{"formula": "fully passivated Si(100)-2×1 with one NH2 on each dimer atom along one side of the row and one H on each along the other", "case": "band of the N-C stretch of CH3 bonded to N (mixed with the C-C stretch of CH3 bonded to C; N-C stretch of CH2 bonded to C and N; 2 modes per cell) at the reacting site after the step N-H* + Hf(NEtMe)4 → N-Hf(NEtMe)3* + HNEtMe, supercell cross-section 1.2 nm²", "xc": "rev-vdW-DF2", "remark": "not checked against measurements; the product may have lower forms", "integrated IR absorption intensity per cell, polarised along the surface normal [km/mol]": 6.9}
{"formula": "SiO2(101) (α-cristobalite) terminated by 2.4 OH and 2.4 trimethylsilyloxy groups per nm²", "case": "band of the antisymmetric C-H stretch of CH3 bonded to Si (5 modes per cell) at the reacting site after the step O-H* + HfCl4 → O-HfCl3* + HCl, supercell cross-section 1.6 nm²", "xc": "rev-vdW-DF2", "remark": "such values missed their lab check in r2SCAN+rVV10; one of several forms of this termination; the product may have lower forms", "ω_harm (intensity-weighted mean) [cm-1]": 3027}
{"formula": "iridium oxide (IrO2)", "sg": "P42/mnm", "case": "one C atom captured by the Ir monovacancy, C at a site neighboring 3 O", "xc": "PBEsol on rescaled r²SCAN geometries", "remark": "not checked against measurements", "interstitial C–vacancy binding energy without zero-point correction (positive = attractive) [eV]": 4.44, "zero-point-corrected vacancy binding energy E_bind of interstitial C (ZPE from r2SCAN, positive when binding is favorable) [eV]": 4.41}
{"formula": "monoclinic O2Zr", "sg": "P21/c", "case": "F_O–Sc_Zr complex, lowest formation energy configuration for each q", "xc": "DD-r²SCAN", "remark": "not checked against measurements", "(+1/0) charge transition level above the VBM [eV]": 0.74, "∂(ε(+1/0) − E_VBM)/∂P [meV/GPa]": 2, "pressure coefficient of E_C − ε(+1/0) [meV/GPa]": -1}
{"formula": "a-SiCN:H (21 at.% H, Si46N32C26H28)", "case": "one HCl molecule, at one cell's bottleneck, in a ring of 10 Si, 6 C and 4 N atoms, centred 1.77 Å from the nearest atom of the undisturbed glass, closest contact H to H 1.42 Å", "xc": "PBE0-D3(BJ) on r²SCAN+rVV10 geometries", "remark": "not checked against measurements; the glass is a bond-switching model; for the intact gas, which may also react with the glass; counted from a lower form of the glass", "migration barrier from the lowest-energy site to the highest saddle point on the most favorable path through the glass [eV]": 1.41}
{"formula": "t-HfO2 (101) slab in vacuum (P42/nmc, 5 cation layers)", "case": "top and bottom surfaces each with 4 O swapped for as many NH per 45 Å², Miller indices of the 3.6 × 3.6 × 5.2 Å cell", "xc": "r²SCAN on r²SCAN+rVV10 geometries", "remark": "not checked against measurements; the bare film is only metastable; it may have no barrier to the lower form; only metastable", "reaction energy relative to the bare film per O replaced by NH, with NH3 consumed and H2O released (negative if favorable) [eV]": 1.141}
{"formula": "N2H4* → 2 NH2* on CH2CHCH2-precovered Ir(111) (2.9 CH2CHCH2/nm²)", "case": "cell cross-section 1.03 nm^2", "xc": "harmonic transition-state theory on optB88-vdW//rev-vdW-DF2", "remark": "the same calculation in rev-vdW-DF2 missed its lab check on clean surfaces' barriers; the layer rearranges into a higher form than its reference, and a lower one may exist; any barrier to entering the layer is left out", "log10 of the reactive sticking coefficient at 300 °C, neglecting site blocking by the layer": 0.0}
{"formula": "polar orthorhombic (Pca21) HfO2 with Y on 6.25% of the cation sites and compensating vacancies on 1.56% of the O sites", "case": "lattice-matched to the polar phase's (001) plane under -3% biaxial strain, own minimum-energy orientation, cation disorder from a single Hf30Y2O63 SQS", "xc": "HSE06 on r²SCAN+rVV10 geometries", "remark": "not checked against measurements", "calculated band gap E_g (counting any defect levels) [eV]": 4.97}
{"formula": "AlN(10-10) slab with a single H adsorbed on every top-layer N and a single NH2 on every top-layer Al", "case": "band of the rock of NH2 bonded to Al (6 modes per cell) at the reacting site before the step N-H* + HfCl4 → N-HfCl3* + HCl, supercell cross-section 0.9 nm²", "xc": "rev-vdW-DF2", "remark": "not checked against measurements", "integrated IR absorption intensity per cell, polarised along the surface normal [km/mol]": 67}
{"formula": "Ni(CO)4* → Ni(CO)3* + CO* on the Al/Ni-terminated NiAl(110) surface with 12.8 preadsorbed Al atoms/nm²", "case": "cell cross-section 0.94 nm^2", "xc": "r²SCAN+rVV10//rev-vdW-DF2", "remark": "this method puts whole depositions too far uphill; the surface itself rearranges; an adsorbed state may be short-lived", "reaction energy with each species adsorbed separately [eV]": -0.34}
{"formula": "monoclinic (P21/c) ZrO2 where Sc occupies 6.25% of the cation sites and H occupies 3.12% of the anion sites", "case": "σ = 0, single SQS configuration, Zr30Sc2O62H2", "xc": "HSE", "remark": "not checked against measurements", "calculated band gap E_g (counting any defect levels) [eV]": 5.42}
{"formula": "a-Ga-Zn-O (cation ratio Ga:Zn = 5:1)", "case": "Ga atom (bonded to 4 O at 1.81 to 1.90 Å), quenched sample no. 4, free of defects", "xc": "r²SCAN", "remark": "such values missed their lab check; a learned potential made the glass", "⁷¹Ga quadrupolar coupling constant C_Q [MHz]": -19.1, "quadrupole asymmetry parameter η": 0.44}
{"formula": "indium phosphide (InP)", "case": "Mg_In–P_In complex, charge -1, C1 symmetry, atom: the defect's Mg, with 4 P as neighbours", "xc": "r²SCAN", "remark": "further local modes may be missing", "highest single-atom vibrational wavenumber with all other atoms frozen [cm-1]": 285, "Einstein-oscillator wavenumber ν̃_E for one atom vibrating along its second-stiffest axis in an otherwise rigid lattice [cm-1]": 264, "ν̃_E (softest axis, all other atoms fixed) [cm-1]": 237}
{"formula": "argon diffusion along the CSL heterointerface of Rh(111) and Al-terminated α-phase Al2O3(0001)", "case": "lattices matched 3:1 by surface cells, in-plane rotation 30°, Al2O3 lattice strained to fit by -2.2% and -2.2%", "xc": "r²SCAN", "remark": "this method missed its lab check; an idealized interface; the cell's two interfaces act on each other across the thin layer", "sum of migration energy along [-101] and any defect formation energy [eV]": 2.37, "sum of migration energy along [1-21] and any defect formation energy [eV]": 2.37, "activation energy in the easiest direction minus the bulk value [eV]": -0.34, "difference between grain-boundary and bulk activation energies plus segregation energy (lowest-barrier direction) [eV]": -3.17}
{"formula": "layered hexagonal GaN alloyed with Sr and Hf (8.33% and 8.33% of the cation sublattice, respectively), flat layers imposed", "case": "σ = 0, single SQS configuration, Ga40Sr4Hf4N48", "xc": "GGA-PBEsol", "remark": "not checked against measurements", "cell length a [Å]": 3.425, "c lattice parameter [Å]": 4.727}
{"formula": "the reactant complex of the gas-phase protolysis RuCl2(CO)3 + HCOOH → Ru(HCOO)Cl(CO)3 + HCl", "case": "singlet", "xc": "r²SCAN-D4//ωB97X-D3(BJ)", "remark": "not checked against measurements", "H − H(separated reactants) at 298 K [kJ/mol]": -132.7}
{"formula": "a-Ga-Zn-O (cation ratio Ga:Zn = 1:1)", "case": "Ga atom (neighbours O at 1.86, 1.89, 1.91, 1.91 and 2.28 Å; nearest metal Zn at 2.99 Å; 2.0 Å from the defect) at an O vacancy (charge +2; the missing O was bonded to 2 Ga and 1 Zn; nearest metals Zn at 1.8 Å, Ga at 2.0 Å, Ga at 2.4 Å, Ga at 3.0 Å and Zn at 3.2 Å)", "xc": "r²SCAN ΔSCF", "remark": "not checked against measurements; a learned potential made the glass; without the cell's charged background, about 0.2 eV higher per unit of positive charge", "E_B(Ga 2p) − ⟨E_B(Ga 2p, defect-free film)⟩ [eV]": 0.43}
{"formula": "initially bare Ge(100), with buckled dimers (p(2×2)), after adsorbing 12.5 S per nm²", "case": "1.28 nm² cell", "xc": "HSE06//r²SCAN+rVV10", "remark": "a rebuilt layer, which a real surface needn't reach; r2SCAN+rVV10 missed its lab check on level shifts", "modification-induced vacuum level shift, measured against the potential deep inside the slab [eV]": 1.23}
{"formula": "Ru diffusing along the Σ7 (321) grain boundary with symmetric tilt about [-111] in face-centred cubic Rh", "xc": "RPBE", "remark": "the same calculation in r2SCAN missed its lab check; may depend on the cell's width; not relaxed in its magnetic state", "activation energy in the easiest direction minus the bulk value [eV]": -1.89, "difference between grain-boundary and bulk activation energies plus segregation energy (lowest-barrier direction) [eV]": -1.93}
{"formula": "bare, unpassivated (0001) surface of the α polymorph of Al2O3", "case": "O atom (bonded to W, and to Al of the surface) of intact adsorbed WOCl4, adsorbate coverage of 0.73 per nm²", "xc": "r²SCAN ΔSCF on r²SCAN+rVV10 geometries", "remark": "not checked against measurements; partly dissociated, with a bond stretched by over 18%; at best metastable, as a reacted form is lower; a bond of the surface opens", "O 1s binding-energy shift excluding final-state relaxation, relative to O bound to W in gaseous WOCl4 [eV]": -0.36}
{"formula": "AlH(CH3)2I adsorbed on Al/Cu-terminated θ-CuAl2(101)", "xc": "rev-vdW-DF2", "remark": "a bond is so stretched that an adsorbate may be little more than its pieces; some starts fell apart, so it may be short-lived", "net QTAIM charge on the adsorbate [e]": -0.59, "Δφ on adsorption at 1.41 nm² per adsorbate [eV]": -0.10, "ω_max of the adsorbate (harmonic) [cm-1]": 3003}
{"formula": "C on Ga's site with added H near the interface of Si3N4 on the polar faces of GaN", "case": "depth 3.7 Å in the GaN, Ga-polar (0001) face against Si3N4, interface 1", "xc": "HSE", "remark": "one site in one model; not checked against measurements", "E_b (positive = bound) vs. H_i at 4.9 Å depth in GaN, E_F = E_CBM of GaN [eV]": 3.31}
{"formula": "β-N4Si3", "case": "Nb_Si, charge 0, spin 1/2, about Cs symmetry, nucleus: Nb with 5 N at 1.94 to 2.76 Å, part of the defect and with the most spin", "xc": "HSE", "remark": "transition-metal guests' couplings missed their lab check; much of the isotropic part may be the PAW potential's error; the PAW potential put a test molecule's isotropic part far off; the orbital term is left out, and may be large", "isotropic HFCC of niobium-93 [MHz]": -177}
{"formula": "MoSi2", "sg": "I4/mmm", "case": "free-standing 2.94 nm thick (110) film, 13 atomic layers, with 5.6 F atoms/nm² adsorbed in an ordered layer on the top face", "xc": "r²SCAN", "z(F) − z(highest film atom) [Å]": 1.66, "smallest F adatom–Si nearest-neighbour separation [Å]": 1.66}
{"formula": "amorphous mixed oxide of indium, gallium and zinc in the atomic proportions 1:4:1", "case": "O atom (neighbours Ga at 1.96 Å (which has 5 O), Ga at 1.96 Å (5 O), In at 2.22 Å (5 O)), quenched, defect-free, sample ID 1, 1 eV broadening applied, energy calibrant: measured ZnO peak", "xc": "LAK with a full core hole on r²SCAN geometries", "remark": "such values missed their lab check; a learned potential made the glass", "oxygen K-edge photoabsorption onset (defined by σ reaching 0.25 Mb) [eV]": 531.53, "center of gravity of the O K-edge absorption from 528 to 548 eV [eV]": 538.37, "O K-edge XAS peak position (1st of 3 peaks) [eV]": 533.9, "absorption peak position E_peak at the O K edge (peak 2 of 3) [eV]": 537.6, "O K-edge XANES peak position (peak 3 of 3) [eV]": 538.8}
{"formula": "Au", "sg": "Fm-3m", "case": "Co solute substituting for Au at the 60° dislocation with Burgers vector 1/2⟨110⟩, b = 1/2⟨110⟩, line direction ⟨110⟩, slip plane (111), defect spacing of 8.7 Å along the line", "xc": "r²SCAN on PBEsol geometries", "remark": "this method missed its lab check in other metals", "binding energy to the dislocation (positive = attractive) [eV]": 0.09}
{"formula": "the reaction CH3C(CH2)NH2* → CH2C(CH2)NH2* + H* on Al/Cu-terminated η2-CuAl(001) (axes b < c < a)", "xc": "r²SCAN+rVV10//rev-vdW-DF2", "remark": "the same calculation in rev-vdW-DF2 missed its lab check", "activation barrier relative to the adsorbed reactant [eV]": 1.27, "apparent activation energy relative to the gas-phase reactant [eV]": -0.79}
{"formula": "reaction of HF with Ge(OH)3–OGe(OH)3 (model compound for GeO2) that cleaves the Ge–O linkage in aqueous solution", "case": "1 M etchant, no further explicit water, associative path", "xc": "r²SCAN-D4/SMD//B3LYP-D4", "remark": "this method missed its lab check; the change with temperature is unreliable", "log10 of the reaction rate per bond in 1/s from the Eyring equation at 80 °C with 1 M etchant": 3.4}
{"formula": "the reaction SiH4* → SiH3* + H* on Co/Si-terminated CoSi(100) precovered with 3.2 Me-amd per nm²", "case": "1.56 nm² cell, Me-amd: N,N'-dimethylacetamidinate", "xc": "rev-vdW-DF2", "remark": "this method missed its lab check on clean surfaces' barriers; the layer has a lower arrangement that the search missed", "apparent activation energy relative to the gas-phase reactant [eV]": -0.55}
{"formula": "Si3H8 adsorbed on the Si-terminated Mo3Si(110) surface precovered with 8.9 Si atoms/nm²", "case": "cell cross-section 1.35 nm^2", "xc": "RPBE//rev-vdW-DF2", "remark": "the same calculation in rev-vdW-DF2 missed its lab check on clean surfaces", "E_ads (negative if bound) [eV]": 0.28}
{"formula": "Au on Ru's site in amorphous Ru72B28", "case": "mean over sites", "xc": "r²SCAN", "remark": "not checked against measurements; a learned potential made the glass", "substitution energy relative to bulk Au and bulk Ru [eV]": 1.14}
{"formula": "K at an Ta site in a-TaC", "case": "arithmetic mean over sites", "xc": "RPBE on r²SCAN geometries", "remark": "not checked against measurements; a learned potential made the glass; some hops differ from the host atom's; only 1 site gave a value; sites were chosen for an easy hop of the host's atom", "vacancy-hop activation energy relative to Ta self-diffusion (migration barrier difference minus binding energy) [eV]": -2.52}